| formula | symmetry | theory | result |
|---|---|---|---|
| Na-Sr-Bi compound NaSrBi | F-43m | DFT (r2SCAN) | energy of formation -0.87 eV per atom |
| wurtzite magnesium telluride | - | DFT (PBEsol) | highest zone-centre vibration of the computed cell 261.1 cm⁻¹ |